compound; space group; method; remark; Ga₃AlP₂Sb₂–Ga₃AlP₂As₂ mixing energy (Pm endmembers as reference) [meV atom⁻¹]
Ga₆Al₂P₄Sb₃As; Cm; OFR2; doubtful: it includes the strain energy of another functional's geometry; 6.301